Computed values

According to LAK on r2SCAN geometries, a Ga atom (bonded to 4 O at 1.83 to 1.87 Å) in a-In–Ga–Zn–O with cation ratio In:Ga:Zn = 2:3:1 (defect-free, quenched sample 6) (remark: such values missed their lab check; a learned potential made the glass) has a quadrupole coupling C_Q of ⁷¹Ga of 7.2 MHz.
At the ωB97X-D3(BJ) level, the gas-phase silylation CrO2Cl2 + SiHCl3 → CrO2(SiCl3)Cl + HCl (remark: a species has a lower, rearranged form) shows a reaction entropy at 298 K and 1 bar of -7.3 J/(mol K) and a zero-point contribution to the reaction enthalpy of -7.8 kJ/mol.
According to r2SCAN, RuSi [Pm-3m, #221] (in uniaxial strain normal to (110), lateral lattice held) has a lowest phonon frequency (over a small supercell's wavevectors without the translations, negative if imaginary, at 6% tensile strain) of 2.40 THz.
According to HSE06 on r2SCAN geometries, an O atom (bonded to 4 In; 2.45 Å from the defect) at an O vacancy (charge +2; the missing O was bonded to 3 In and 1 Zn; nearest metals Zn at 2.1 Å, In at 2.4 Å, In at 2.5 Å, In at 2.6 Å and In at 3.1 Å) in a-In-Zn-O (cation ratio In:Zn = 5:1) (remark: such values missed their lab check; a learned potential made the glass) has a quadrupole coupling C_Q of ¹⁷O of -1.01 MHz.